Simulation summary

monoclinic zirconium(IV) oxide, $\mathrm{Nb_{Zr}}$ center, global-minimum configuration found for each charge state; DFT (r2SCAN) (remark: the supercell may bias an open shell's anisotropy; not checked against measurements); lowest principal value of the force dipole tensor at defect charge q = 0 (positive when it dilates the crystal): -5.2 eV; median of the three elastic dipole tensor eigenvalues for the defect with charge 0 (positive when the crystal tends to expand): -2.5 eV; maximum eigenvalue of the elastic dipole tensor P$_{ij}$ for q = 0 (positive = expansive): -0.7 eV
clean GaP(001) with the (2×4) mixed-dimer reconstruction, reaction PH3(g) → PH2* + H* (dissociative adsorption; PH2 goes to the Ga atom and H to the P atom) at the two atoms of one dimer (bare Ga and bare P), 2.36 nm² supercell; r²SCAN+rVV10 (remark: not checked against measurements); adsorption energy of the reactant before it reacts (negative values mean binding): -0.72 eV; E$_{rxn}$ (product vs. separated reactants): -0.96 eV
a 6-atom Rh cluster on hydroxylated α-Al2O3(0001), with 15.3 bridging OH per nm², lowest flat-lying form; r²SCAN+rVV10 (remark: the flat form isn't level); d$_{min}$(Rh-Rh) in the cluster: 2.32 Å; d$_{min}$(O_surf): 2.14 Å; net atomic charge summed over the cluster, Bader method: 0.02 e; μ$_{spin}$(cluster), Hirshfeld: 0.0 μB; cluster/support interaction energy with the isolated cluster kept at its adsorbed geometry (positive for attraction): 3.34 eV
H⁺ fragment ion production via e⁻ + SnHF$_{2}$ → SnF$_{2}$ + H⁺ + 2e⁻ in the gas phase; B2GP-PLYP-D3(BJ)//ωB97X-D3(BJ) (remark: not checked against measurements); thermochemical reaction threshold ΔE(0 K): 14.26 eV
an extra Ag atom in amorphous WN, relaxed from the largest voids, mean over sites; DFT (r2SCAN) (remark: not checked against measurements; a learned potential made the glass; the glass settled further at some sites); E$_{sol}$ vs. bulk Ag: 1.87 eV
InGaZnO$_{4}$ in a low-density amorphous state at 5.53 g/cm³, O atom (bonded to 3 In and 1 Zn; 2.67 Å from the defect) at an O vacancy holding two H (charge +2; as one H on metal and a hydroxyl; the missing O was bonded to 3 In and 1 Ga; nearest metals Ga at 1.9 Å, In at 2.3 Å, In at 2.4 Å, In at 2.6 Å and In at 3.5 Å); HSE06 on r²SCAN geometries (remark: such values missed their lab check; a learned potential made the glass; includes a lasting rearrangement of the glass); ¹⁷O quadrupolar coupling constant C_Q: 3.80 MHz
SiPh(OMe)3 adsorbed on W(110), with half a layer of O in threefold hollows (2×1), adsorbed as the whole molecule, 0.59 per square nanometre; r²SCAN+rVV10; shortest O-W bond length between adsorbate and surface: 2.43 Å; maximum change in Si–O bond length upon adsorption: 0.042 Å; maximum change in C–O bond length upon adsorption: 0.035 Å
monoclinic hafnium(IV) oxide, $\mathrm{Re_{Hf}}$ center, spin magnetic moments of 0 and 1 μB in charge states -3 and -4, respectively, metastable in charge state -3; HISS (remark: one charge is never the lowest (negative U); a lower electronic state was found; such values missed their lab check); relaxation energy in charge state -3, from the equilibrium geometry of charge state -4: 1.06 eV; Huang–Rhys factor in charge state -3, starting from the geometry of charge state -4: 27; energy of the effective phonon mode at charge -3, 1D configuration coordinate for the -3/-4 transition: 33 meV; relaxation energy in charge state -4, from the equilibrium geometry of charge state -3: 1.08 eV; Huang–Rhys factor in charge state -4, starting from the geometry of charge state -3: 27; energy of the effective phonon mode at charge -4, 1D configuration coordinate for the -3/-4 transition: 33 meV
m-HfO$_{2}$ (001) slab in vacuum (P21/c, 6 cation layers), 2×1 cell, bare, doped with 1 Al for Hf and 1 interstitial H per 53 Å² cell, dopants in the outermost cation layer; LDA on r²SCAN+rVV10 geometries (remark: the same calculation in r2SCAN+rVV10 missed its lab check); segregation energy relative to the film center (negative = favorable): -2.268 eV per Al
h-BN [P63/mmc], Ti on B's site; G₀W₀@r²SCAN + r²SCAN+rVV10 relaxation energies (remark: less sure for a partly filled d or f shell; the host's gap may be too narrow; not converged with the cell's size; not checked against measurements); (+/0) thermodynamic transition level above the valence band edge: 3.51 eV
substitutional gadolinium at the Hf site in the 180° polarization domain wall lying on (010) in Pca2_1 HfO$_{2}$, with the tetragonal pattern reversed and the polar layers in register, which is locally Pbca, charge -1, defect at (0, 0, 0) of the non-polar parent's cell, one defect per 53 Å² of wall, wall moving with oxygen staying in its cation tetrahedron; PBEsol on r²SCAN+rVV10 geometries (remark: not checked against measurements; uncorrected for its images' field, which can attract the wall); E$_{a}$ for the wall step through the defect, easier direction: 1.788 eV; barrier to the wall stepping through the defect in the less favorable direction: 1.840 eV; highest overall energy barrier for domain-wall motion past the defect in the easier direction: 2.113 eV; overall energy barrier for the domain wall to pass the defect, harder direction: 2.156 eV
B3 aluminum monophosphide, $\mathrm{Fe_{Al}}$ center; r²SCAN with HSE06 band edges (remark: such peaks were too low in GaN; this method missed its lab check on levels); peak photon energy emitted if hole capture by the -1 charge state is radiative: 1.42 eV